r²SCAN+rVV10 predicts that a vacuum-separated ZrO₂ (100) slab containing 6 cation planes and constructed from the antipolar orthorhombic structure (space group Pbca) (indexed on a 10.1 × 5.3 × 5.1 Å cell, with 1 × (O replaced by 2 Cl) on each face per 27 Å² cell) (remark: not checked against measurements) has an interlayer relaxation between cation layers 1 and 2 relative to the bulk (numbered from the surface, averaged over both faces) of 0.7 %, an interlayer relaxation between cation layers 2 and 3 relative to the bulk (numbered from the surface, averaged over both faces) of 0.1 % and an interlayer relaxation between cation layers 3 and 4 relative to the bulk (numbered from the surface, averaged over both faces) of 0.2 %.
r²SCAN+rVV10 gives a free-standing (110) film of 6 cation layers cut from tetragonal (P42/nmc) Hf0.5Zr0.5O2 (indexed on a 3.6 × 3.6 × 5.2 Å cell, Hf and Zr in alternate planes, with 1 HCl taken up on each face per 26 Å² cell) (remark: not checked against measurements; it may have no barrier to the lower form; only metastable) an interlayer relaxation between cation layers 1 and 2 relative to the bulk (numbered from the surface, averaged over both faces) of -3.5 %, an interlayer relaxation between cation layers 2 and 3 relative to the bulk (numbered from the surface, averaged over both faces) of 2.5 % and an interlayer relaxation between cation layers 3 and 4 relative to the bulk (numbered from the surface, averaged over both faces) of -0.3 %.
r²SCAN+rVV10 predicts that a slab model of the monoclinic HfO₂ (001) surface (P21/c, free-standing, 6 cation layers) (at -3% biaxial strain, bare) (remark: this method missed its lab check) has an interlayer relaxation between cation layers 1 and 2 relative to the bulk (numbered from the surface, averaged over both faces) of 0.8 %, an interlayer relaxation between cation layers 2 and 3 relative to the bulk (numbered from the surface, averaged over both faces) of 0.5 % and an interlayer relaxation between cation layers 3 and 4 relative to the bulk (numbered from the surface, averaged over both faces) of 0.4 %.
r²SCAN+rVV10 gives a substrate-free TiO₂ film (tetragonal rutile, P42/mnm) with (001) orientation and 10 layers of cations (2×2 cell, with 4 H2O taken up on each face per 84 Å² cell) (remark: not checked against measurements) an interlayer relaxation between cation layers 1 and 2 relative to the bulk (numbered from the surface, averaged over both faces) of -17.5 %, an interlayer relaxation between cation layers 2 and 3 relative to the bulk (numbered from the surface, averaged over both faces) of 16.1 %, an interlayer relaxation between cation layers 3 and 4 relative to the bulk (numbered from the surface, averaged over both faces) of -13.8 %, an interlayer relaxation between cation layers 4 and 5 relative to the bulk (numbered from the surface, averaged over both faces) of 13.4 % and an interlayer relaxation between cation layers 5 and 6 relative to the bulk (numbered from the surface, averaged over both faces) of -12.5 %.